DFT results

KLuHf2O6 in #31
functional: PBE
density: 8.38 g/cm³
cohesive energy: 6.84 eV/atom

Cs2NaVI6 in #12
functional: r2SCAN+rVV10
density: 4.50 g/cm³
energy above competing phases: 18 meV/atom
cohesive energy: 2.93 eV/atom

Ag(HF2)F2 in #12
functional: r²SCAN
density: 4.32 g/cm³
energy above competing phases: 36 meV/atom
cohesive energy: 2.74 eV/atom

Mg2FeO4 in #12
functional: r2SCAN+U
density: 3.81 g/cm³
energy above competing phases: 59 meV/atom

CsAuO in #63
functional: r2SCAN+rVV10
density: 6.55 g/cm³
energy above competing phases: 56 meV/atom
cohesive energy: 3.35 eV/atom
experiment: CsAuO (tetragonal, KAgO type, I-4): density = 7.21 g/cm³ (X-ray)

half-Heusler LiMgSb
functional: r²SCAN
density: 3.48 g/cm³
energy above competing phases: -85 meV/atom
cohesive energy: 2.64 eV/atom

Ca2GdRuO6 in #12
functional: r²SCAN
density: 5.47 g/cm³
energy above competing phases: 50 meV/atom
cohesive energy: 5.80 eV/atom

Mn(OH)3 (manganese trihydroxide) in #9
functional: r2SCAN+U+rVV10
density: 3.40 g/cm³
energy above competing phases: 22 meV/atom